Task: estimate the r2SCAN+SOC result for a neutral P-on-Ga antisite (site 1 of 5) in Ga5AlN2P4 (Cm) (36-atom cell, from the pure elements) (remark: doubtful: it includes the strain energy of another functional's geometry).
Answer: defect formation energy 2.91 eV

Q: What does r2SCAN+D4 give for the neutral point defect $\mathrm{As_{S}}$ in As$_2$SSe$_2$ (R$\bar{3}$m) (35-atom cell, from the pure elements) (remark: doubtful: it includes the strain energy of another functional's geometry)?
A: The defect formation energy is 0.97 eV.

Task: estimate the PBEsol result for the neutral point defect $\mathrm{v_{P}}$ in Ba$_4$SnP (P4/mmm) (24-atom cell, from the pure elements).
Answer: defect formation energy 3.10 eV

Q: What does PBEsol give for the neutral point defect $\mathrm{v_{Co}}$ (next to 12 Co) in Co$_4$Cu (I4/mmm) (25-atom cell, Cu-rich)?
A: The defect formation energy is 2.16 eV.

Q: What does HSE06 give for a neutral Pb vacancy (site 6 of 7) in Pb7S3SeTe3 (Cm) (42-atom cell, from the pure elements) (remark: doubtful: it includes the strain energy of another functional's geometry)?
A: The defect formation energy is 2.34 eV.

Q: What does PET-OMat-S (machine-learned potential) give for the neutral point defect $\mathrm{v_{Ni}}$ (next to 4 In and 8 Ni) in TaNi$_6$In (P4/mmm) (32-atom cell, from the pure elements)?
A: The defect formation energy is 0.86 eV.

Q: What does PET-OMat-S (machine-learned potential) give for a neutral V-on-Zr antisite in HfZrV4 (F-43m) (24-atom cell, from the pure elements)?
A: The defect formation energy is 0.40 eV.

Task: estimate the GAM result for the neutral point defect $\mathrm{I_{i}}$ in ruthenium(III) iodide (RuI$_3$) (P6$_3$/mcm) (24-atom cell, I-rich) (remark: doubtful: it includes the strain energy of another functional's geometry).
Answer: defect formation energy 1.97 eV